DFT results

PBEsol gives Si: silicon with 1 Cu and 1 Li added, in charge state +1, structure 2d4bb4 an energy from the start of -1.00 eV.